DFT results

With DFT (LDA), we obtain for a two-dimensional crystal of PbBrI (R3m, rhombohedral) (1 layer) (remark: doubtful) a CBM depth below vacuum of 3.89 eV. Calculations on ordered Mg2Si0.5Ge0.5 (P4/mmm, tetragonal) with PET-OMat-S (machine-learned potential) yield a modulus of rigidity (Hill average) of 43.08 GPa, a polycrystalline Young's modulus (Hill) of 104.3 GPa, an excess enthalpy over a mechanical mixture of Fm-3m Mg2Si and Fm-3m Mg2Ge of -0.696 meV atom⁻¹, a νH of 0.210, a vL (polycrystal) of 6.821 km/s and a transverse elastic wave velocity in the polycrystal of 4.131 km/s. With DFT (PBE), we obtain for a (100)-oriented film of AgIn (about 7 Å thick (on the ordered crystal's own axes), with Sn for the outermost In) a mean nearest-neighbour distance of 2.944 Å, a height difference Δz between the highest and lowest atoms of 5.197 Å and a nearest-neighbor distance between a substituted site and the rest of the film of 3.001 Å. With PET-OMAD-S (machine-learned potential), we obtain for a neutral Mg vacancy (site 6 of 6) in MgAg (P3m1) (48-atom cell, Mg-rich) an E_f of 1.10 eV. With vdW-DF2, we obtain for a substitutional Mn impurity at the Ni site in CaF2-type nickel disilicide (1 in 8) a density of states within about 0.4 eV of the Fermi energy of 0.229 states/eV per atom. Calculations on the (001) surface of CrB-type VB (Cmcm) (5.9 Å film) with DFT (LDA) yield a density of states within about 0.2 eV of the Fermi energy of 0.514 states/eV per atom. With DFT (LDA), we obtain for a neutral Si interstitial in fluorite-type cobalt disilicide (Fm-3m, cubic) (24-atom cell) a density of states within about 0.4 eV of the Fermi energy of 0.208 states/eV per atom. With DFT (PBEsol), we obtain for the (100) surface of Ti2CSi (Pmn21) (6.0 Å film) a vacuum work function of 3.71 eV.